[harmonic transition-state theory on rev-vdW-DF2] the reaction AlH3Cl* + MoO2Cl* → MoHO2Cl* + AlH2Cl* on Mo(110) (remark: this method missed its lab check on barriers; the barrier may be far too high, as the path may not begin at the reactant's lowest pose; the path may not begin at the reactant's pose; only an estimate, as no saddle converged): log10 of the reverse rate constant in s⁻¹ at 300 °C, per site at unit coverages = -0.4
[harmonic transition-state theory on optB88-vdW//rev-vdW-DF2] SiH₃* dissociation to SiH₂* + H* at the (0001) surface of ruthenium (remark: the same calculation in rev-vdW-DF2 missed its lab check on barriers): log10 of the reverse rate constant in s⁻¹ at 300 °C, per site at unit coverages = 12.0
[harmonic transition-state theory on r2SCAN+rVV10//rev-vdW-DF2] dissociation step SiI₂OCH(CH₃)₂(a) → CH₃CH(CH₃)O(a) + SiI₂(a) on the Si-terminated C49-TiSi₂(021) slab (bulk cell with a < c < b) (remark: the same calculation in rev-vdW-DF2 missed its lab check on barriers; an adsorbate has partly split): log10 of the reverse rate constant in s⁻¹ at 300 °C, per site at unit coverages = 4.4